compound; space group; system; functional; remark; result
ZrTiGeSi3 (100) surface; C2; film thickness 6.5 Å; r2SCAN+rVV10; -; vacuum work function 4.2 eV
MgZnO2; Cmmm; neutral O vacancy (site 3 of 4), 24-atom cell, from the pure elements; DFT (PBEsol); -; defect formation enthalpy ΔHf 4.8 eV
NbPdZn2; -; (110) film, about 8 Å thick (on the ordered crystal's own axes), with Ti for the outermost Nb; hybrid DFT (HSE06); doubtful; vacuum work function 4.1 eV
MgZrAg intermetallic; P4/nmm; (110) surface, film thickness 11.6 Å; DFT (PBEsol); -; vacuum work function 4.0 eV
Zn5S2Se3; Cm; phosphorus substitutional on selenium (site 2 of 3), 1/9 substitution; hybrid DFT (HSE06); doubtful: it includes the strain energy of another functional's geometry; substitution energy E_sub 2.5 eV
hafnium tin sulfide (HfSnS4); P21/m; two-dimensional crystal, 1-layer; rev-vdW-DF2; -; ΔEf -1.0 eV/atom
Sc2ZrIr9 intermetallic; P4/mmm; neutral antisite iridium on the scandium sublattice, 24-atom supercell; hybrid DFT (HSE06); -; near-Fermi-level density of states (DOS, window half-width ≈ 0.4 eV) 0.517 states/eV per atom
lanthanum iron cobalt boride (LaFeCoB2); I-4m2; neutral antisite lanthanum on the iron sublattice, 25-atom supercell; DFT (r2SCAN); -; "mean outward NN displacement Δr around the defect 0.464 angstrom; largest displacement of a host atom 0.482 angstrom"
plutonium iodide (PuI3); Cmcm; -; r2SCAN+D3(BJ); -; total magnetic moment per atom 1.2 μB per atom
Ir2CoNiRh2Al8; Imm2; -; MACE-MPA-0 (machine-learned potential); -; "aggregate shear-wave velocity VS 3.322 km/s; Debye temperature ΘD from the average sound velocity 452.1 K"
strontium silver selenide (SrAg5Se4); Immm; neutral vacant silver site (4-fold site), relative to the pure elements, supercell of 30 atoms; vdW-DF3-opt2; doubtful: it includes the strain energy of another functional's geometry; defect formation enthalpy ΔHf 0.6 eV
BaMgAuZn; R3m; (11-20) surface, 9.4 Å film; HSE12s+SOC; doubtful: it includes the strain energy of another functional's geometry; surface energy σ 0.7 J m⁻²
Fe2Pd5Au intermetallic; Pbam; neutral vacant gold site, relative to the pure elements, supercell of 32 atoms; DFT (PBEsol); -; defect formation enthalpy ΔHf 1.6 eV
A15 Nb3Al; Pm-3n; Sb substituting for Al, 1 in 8; DFT (r2SCAN); -; near-Fermi-level density of states (DOS, window half-width ≈ 0.4 eV) 1.158 states/eV per atom
Au8Ag3; -; (100) film, about 13 Å thick ({510} on the underlying cubic axes), with Hg for the outermost Au; WC; -; vacuum work function 4.1 eV
Ba3Mn2CoO9; R3m; neutral Ba vacancy (site 1 of 3), 30-atom cell, from the pure elements; DFT (PBEsol); -; defect formation enthalpy ΔHf 7.8 eV
HfNi6Sn intermetallic; P4/mmm; neutral vacant hafnium site, 32-atom supercell; DFT (r2SCAN); -; "near-Fermi-level density of states (DOS, window half-width ≈ 0.4 eV) 0.670 states/eV per atom; spin polarization near the Fermi level -35.83 %; net spin magnetisation per cell 3.417 μB; largest single-site spin moment (m_max) 0.286 μB"
WMo2STe5; Cm; -; r2SCAN+rVV10; -; average distance from Te to its 3 nearest neighbors 2.721 angstrom
In2Au2Sn3; I4mm; Ag substituting for In (12-fold site), 1 in 10; hybrid DFT (HSE06); -; near-Fermi-level density of states (DOS, window half-width ≈ 0.4 eV) 0.335 states/eV per atom
titanium telluride (Ti2Te3); C2/m; (001) surface, film thickness 17.3 Å; hybrid DFT (HSE06); -; computed energy band gap 0.4 eV
zirconium titanium tin telluride (Zr2TiSnTe8); P2/m; iodine substitutional on tellurium (next to 1 Sn, 1 Ti and 1 Zr), 1/16 substitution; rVV10; -; near-Fermi-level density of states (DOS, window half-width ≈ 0.4 eV) 0.453 states/eV per atom
Ag2In intermetallic; Pnma; (010) surface, film thickness 8.4 Å; hybrid DFT (HSE06); doubtful: it includes the strain energy of another functional's geometry; surface energy σ 0.8 J m⁻²
La3SnO2; I4/mmm; H substituting for O, 1 in 10; hybrid DFT (HSE06); -; near-Fermi-level density of states (DOS, window half-width ≈ 0.4 eV) 0.351 states/eV per atom
Co5Ni3Si4; Pm; neutral Ni vacancy (site 2 of 3), 24-atom cell, from the pure elements; DFT-LDA; doubtful: it includes the strain energy of another functional's geometry; defect formation enthalpy ΔHf 1.4 eV